We ran RS-DDH on GeMg4O8Si in P3m1 (in the unit cell of Mg4SnSiO8) and found that its calculated Eg^dir is 7.159 eV. We ran DSH on NaK2OCl in P4/mbm and found that its calculated Eg^dir is 4.936 eV. We ran evGW0@r2SCAN on ClLaSe in Pnma and found that its calculated Eg^dir is 2.870 eV. When Ga2Al2BAs5 in R3m is calculated with DFT (PBEsol) (remark: doubtful: the gap is so narrow that the bands may be crossed or inverted), the calculated Eg^dir is 0.139 eV.